formula	symmetry	case	measured	method	remark	surface formation energy [J m-2]
L10 FePt	-	(110) face, 3.8 Å slab	-	AM05	doubtful: it includes the strain energy of another functional's geometry	2.64
half-Heusler SnAuSc	-	(110) face, 6.9 Å slab	-	DFT-LDA	doubtful: it includes the strain energy of another functional's geometry	1.69
L12 Au3Ni	Pm-3m, cubic	(111) face, 9.1 Å slab	-	PET-OMAD-S (machine-learned potential)	-	1.16
rutile TiO2	P42/mnm	(001) surface, 5.9 Å film	TiO2 (rutile, P42/mnm): mean surface energy = 2.2 J/m² (calorimetry)	rigid-ion Morse (force field)	doubtful	1.66
Al3InN4	P3m1, trigonal	(11-20) face, 6.4 Å slab	-	PET-OMAD-S (machine-learned potential)	-	1.79
Y2MgC2	P-6m2, hexagonal	(11-20) face, 5.6 Å slab	-	GGA-PBEsol	-	1.34
AlGaNAs	R3m, rhombohedral	(11-20) face, 5.4 Å slab	-	PBE+D3	doubtful: it includes the strain energy of another functional's geometry	0.69
TaMo4	Fmmm	(010) surface, 6.7 Å film	-	GGA-PBE	doubtful: it includes the strain energy of another functional's geometry	2.81
lanthanum copper oxysulfide	P4/nmm, tetragonal	(100) face, 4.0 Å slab	-	MACE-MPA-0+D3(BJ) (machine-learned potential)	-	1.00
chalcopyrite cadmium germanium arsenide	-	(110) face, 6.3 Å slab	-	DFT-LDA	doubtful: it includes the strain energy of another functional's geometry	0.69
body-centered tetragonal indium	-	(001) face, 6.8 Å slab	In (I4/mmm): mean surface energy = 0.674 J/m² (high temperature, near melting point)	r²SCAN	doubtful: the k-mesh, or the interpolation on it, may be too coarse	0.38
dhcp Co	P63/mmc	(0001) surface, 18.2 Å film	Co (phase not stated): mean surface energy = 1.95 J/m² (at melting point)	MACE-MPA-0 (machine-learned potential)	-	2.24
In2PSb	R3m, rhombohedral	(11-20) face, 8.8 Å slab	-	MACE-MPA-0 (machine-learned potential)	-	0.37
IrRe3	I4/mmm, tetragonal	(100) face, 7.7 Å slab	-	r²SCAN+rVV10	doubtful: it includes the strain energy of another functional's geometry	4.15
Al2Ba3Si2	Immm, orthorhombic	(010) face, 12.5 Å slab	-	MACE-MPA-0 (machine-learned potential)	-	0.63
HgCdSe2	Pmn21, orthorhombic	(100) face, 11.0 Å slab	-	PET-MAD-S 1.6 (machine-learned potential)	-	0.25
In3P2Sb	I-4m2, tetragonal	(100) face, 4.3 Å slab	-	GGA-PBE	doubtful: it includes the strain energy of another functional's geometry	0.41
MnP-type PdSi	Pnma	(100) surface, 8.3 Å film	-	SevenNet-0 (machine-learned potential)	-	1.06
NbTaO5	P21/m, monoclinic	(010) face, 7.7 Å slab	-	r²SCAN	doubtful: it includes the strain energy of another functional's geometry	0.71
NiCoSi4	R-3m, rhombohedral	(11-20) face, 7.6 Å slab	-	PET-OMat-S (machine-learned potential)	-	1.46
CuPt-type AlInP2	-	(11-20) face, 16.2 Å slab	-	rVV10	doubtful: it includes the strain energy of another functional's geometry	0.85
Sn2CuAu	P-3m1, trigonal	(11-20) face, 6.3 Å slab	-	RPBE	doubtful: it includes the strain energy of another functional's geometry	0.74
NiPt5Si3	Amm2, orthorhombic	(010) face, 5.6 Å slab	-	GGA-PBE	doubtful: it includes the strain energy of another functional's geometry	1.57
niobium phosphide	I41md, tetragonal	(110) face, 7.0 Å slab	-	PET-OMAD-S+D3(BJ) (machine-learned potential)	-	3.26
Co2WHfSi2	Pmc21, orthorhombic	(010) face, 7.1 Å slab	-	AM05	doubtful: it includes the strain energy of another functional's geometry	3.22
Pd2CaSi2	I4/mmm, tetragonal	(100) face, 4.2 Å slab	-	GGA-PBEsol	-	1.32
Au	Fm-3m	(111) surface, 12.0 Å film	Au (Fm-3m): mean surface energy = 1.35 J/m² (solid-vapor interface)	EAM (force field)	-	1.20
InCu2Sb	P-6m2	(11-20) surface, 12.6 Å film	-	GGA-PBEsol	doubtful: it includes the strain energy of another functional's geometry	0.92
PbMg	R-3m, rhombohedral	(11-20) face, 5.3 Å slab	-	GGA-PBE	-	0.42
niobium dioxide	I41/a, tetragonal	(110) face, 10.3 Å slab	-	PW91	doubtful: it includes the strain energy of another functional's geometry	0.93
YSc2AlN4	C2/m	(010) surface, 4.8 Å film	-	GGA-PBE	-	2.35
alpha-titanium(III) oxide	-	(0001) face, 9.3 Å slab	-	DFT-LDA	doubtful: it includes the strain energy of another functional's geometry	2.07